At the DD-PBE0 on r²SCAN geometries level, an interstitial Ru solute atom in hydrogenated amorphous silicon carbonitride SiCN:H (21% H) (charge state q = 0, lowest-energy site per supercell, averaged over supercells) (remark: not checked against measurements; the glass is a bond-switching model; the guest binds to a flaw of the glass in some cells; the glass settled further in some cells) shows an E_sol vs. isolated Ru atom of -5.64 eV.
At the DFT-PBEsol level, Cu_Zn-v_Zn in wurtzite ZnO (ground-state configuration along the migration path) (remark: a rival form or path lies close; not checked against measurements) shows a relaxation volume (charge state -2, electron reservoir at the VBM) of -0.7 Å^3 and a defect relaxation volume in charge state -2 at E_F = E_CBM of -3.8 Å^3.
At the r²SCAN ΔSCF level, a Zn atom (with a share of the trapped electrons; neighbours O at 2.00, 2.00 and 2.02 Å; nearest metal In at 2.85 Å; 1.43 Å from the defect) at an O vacancy (charge 0; the missing O was bonded to 2 In, 1 Ga and 1 Zn; nearest metals Zn at 1.4 Å, In at 2.3 Å, In at 2.4 Å, Ga at 2.4 Å and Zn at 3.5 Å) in non-crystalline In–Ga–Zn oxide with [In]:[Ga]:[Zn] = 2:1:1 (remark: not checked against measurements; a learned potential made the glass; it may ionize in a larger cell) shows a Zn 2p core-level binding energy shift relative to the Zn average in the defect-free film of -0.11 eV.
According to r²SCAN+rVV10, a free-standing ZrO2 slab (parent phase: monoclinic P21/c, orientation: (001), cation layers: 6) (each surface carrying 2 added H2O per 27 Å²) (remark: not checked against measurements) has a σ_surf along the 5.13 Å cell vector (tension-positive convention) of 0.02 N/m, a surface stress τ transverse to the 5.13 Å unit-cell edge (τ > 0 tensile) of 1.22 N/m and an absolute in-plane shear surface stress parallel to the 5.13 Å cell edge of 0.54 N/m.